{"formula": "C", "sg": "Fd-3m", "case": "on the r2SCAN structure", "xc": "r²SCANh", "theoretical electronic band gap [eV]": 5.07, "measured": "band gap 5.5 eV (diamond, 300 K)"}
{"formula": "KAg2SbS4", "sg": "I-42m", "xc": "B3LYP", "theoretical electronic band gap [eV]": 2.06}